DFT results

We ran r2SCAN on r2SCAN+rVV10 geometries on an F atom (in F4W; bonded to W; F-W 1.85 Å) of the adsorbed product of the step WF5* → WF4* + F* (earlier: WF6 dissociates at its bond to F) on clean monoclinic HfO2(-111) slab (areal coverage of 0.76 per square nanometer) (remark: the product may have lower forms) and found that its Bader charge on F in the ground state is -0.60 e.